DFT results

Q: What does AM05 give for BiIn2N (P4/nmm) (remark: doubtful: it includes the strain energy of another functional's geometry)?
A: The heat of formation is 0.3 eV per atom.

Q: What does DFT (PBEsol) give for IrMnRuTi (P42/mmc)?
A: The heat of formation is -0.5 eV per atom.

Q: What does DFT (PBEsol) give for Rh4TiZnZr2 (R-3m)?
A: The heat of formation is -0.7 eV per atom.

Task: estimate the DFT (PBEsol) result for Al2CoFe (I41/amd).
Answer: heat of formation -0.5 eV per atom

Q: What does PET-OMat-S (machine-learned potential) give for Al3In4N2Sb5 (R3m)?
A: The heat of formation is 0.1 eV per atom.

Task: estimate the PET-OMat-S (machine-learned potential) result for Co2LuNi (P4/mmm).
Answer: heat of formation -0.1 eV per atom

Q: What does DFT (r2SCAN) give for AgAlHg2S2Se2 (P1)?
A: The heat of formation is -0.5 eV per atom.

Q: What does MACE-MPA-0 (machine-learned potential) give for Ca4O10Sn3 (I4/mmm)?
A: The heat of formation is -2.3 eV per atom.

Q: What does DFT (LDA) give for C3Y4 (I-43d) (remark: doubtful: it includes the strain energy of another functional's geometry)?
A: The heat of formation is -0.3 eV per atom.

Task: estimate the DFT (PBEsol) result for Au6InSn2 (C2/m).
Answer: heat of formation -0.1 eV per atom

Q: What does SCAN give for Cr2CuS4 (P2/m) (remark: doubtful: it includes the strain energy of another functional's geometry)?
A: The heat of formation is -0.8 eV per atom.

Task: estimate the DFT (LDA) result for NbRe3S2Se6 (P-6m2) (remark: doubtful: it includes the strain energy of another functional's geometry).
Answer: heat of formation -0.4 eV per atom

Task: estimate the r2SCAN+rVV10 result for SnTe3 (Pmmn) (remark: doubtful: it includes the strain energy of another functional's geometry).
Answer: heat of formation -0.1 eV per atom

Q: What does MS-B86bl give for AlAuCu2Mg4 (C2/m) (remark: doubtful: it includes the strain energy of another functional's geometry)?
A: The heat of formation is -0.2 eV per atom.

Task: estimate the hybrid DFT (HSE06) result for Cd2SeSn2Te3 (I4/mmm) (remark: doubtful: it includes the strain energy of another functional's geometry).
Answer: heat of formation -0.4 eV per atom

Q: What does vdW-DF3-opt1 give for wurtsalt N2ZnZr?
A: The heat of formation is -1.1 eV per atom.

Q: What does MACE-MPA-0 (machine-learned potential) give for USn (R-3m)?
A: The heat of formation is 0.0 eV per atom.

Q: What does AM05 give for Ga2In5Sb7 (R3m) (remark: doubtful: it includes the strain energy of another functional's geometry)?
A: The heat of formation is -0.1 eV per atom.

Task: estimate the hybrid DFT (HSE06) result for ZnCuAg3 (Cm) (remark: doubtful: it includes the strain energy of another functional's geometry).
Answer: heat of formation 0.0 eV per atom

Task: estimate the DFT (r2SCAN) result for CGe6Si6Ta (Cm).
Answer: heat of formation 0.3 eV per atom

Q: What does PET-OMAD-S (machine-learned potential) give for Hg5MgSe5Te (Pmm2)?
A: The heat of formation is -0.3 eV per atom.

Task: estimate the DFT (r2SCAN) result for BaPd2Zn (Pmmn).
Answer: heat of formation -0.6 eV per atom

Task: estimate the hybrid DFT (HSE06) result for AlGa2In2Sb5 (C2221).
Answer: heat of formation -0.2 eV per atom

Task: estimate the DFT (r2SCAN) result for Pb7Se3Te4 (R-3m) (ordered, space group R-3m, 29% unlike pairs).
Answer: heat of formation -0.6 eV per atom